gas-phase dissociative electron attachment e⁻ + PtF(acac) → Pt(acac)⁻ + F, acac: acetylacetonato by B2GP-PLYP-D3(BJ)//ωB97X-D3(BJ) (remark: not checked against measurements) => thermodynamic threshold (T = 0 K) 3.22 eV
trigonal SiO₂(011̄2) surface (P3₁21), α-quartz structure, 16.0 Å slab, relaxed in the 1×1 cell, cut between atomic planes 0.23 Å apart, with O outermost on one side and Si on the other, on the side cut with Si outermost, for the O atom 0.79 Å below the outermost atom by DFT (r2SCAN) (remark: a lower magnetic state may have been missed; may depend on the slab's thickness; the slab may have begun to change phase, so it may depend on the thickness; the clean faces are a reconstruction, which may need heat to form; the indices depend on the axes' setting, which may be turned 180° about c from the usual one) => z − z_bulk (z along the outward surface normal) -0.10 Å, magnitude of the lateral shift from the unrelaxed bulk position 1.00 Å, partial charge from Bader analysis -1.63 e, nearest O–Si separation 1.665 Å
AlN(0001) with 3/4 ML of F (1 ML = one per top-layer Al atom), surface Al atom (bonded to 3 N, and to O of the adsorbate; 1.8 Å below the adsorbate-free surface's top heavy atom; Al-N 1.88 to 1.89 Å, Al-adsorbate O 1.77 Å) beside intact adsorbed acetylacetone (enol), coverage 1.00 per nm² by PBEsol ΔSCF on r2SCAN+rVV10 geometries (remark: its lab check passed, but had no case like this; the slab has an unscreened polarization field; the slab's own field lowers the top's lines by roughly 0.55 eV against the substrate's; its calibration, in a metal, may not carry over; a bond of the surface opens) => Al 2p3/2 binding energy (referenced to the vacuum level of the adsorbate-free surface, calibrated to one measured line) 79.87 eV
4H-SiC (P63mc), Al on Si's site next to Al on Si's site, 4H polytype, charge -1, spin 1/2, on the hexagonal site of Si and the hexagonal site of Si, about Cs symmetry, nucleus: Si with 4 C at 1.85 to 1.90 Å, 3.57 Å from the atom with the most spin, mean of 4 alike by hybrid DFT (HSE06) (remark: the isotropic part lacks core polarization) => isotropic hyperfine interaction with the ²⁹Si nucleus 9.30 MHz, axial component b of the ²⁹Si hyperfine tensor (A∥ = a + 2b) 0.14 MHz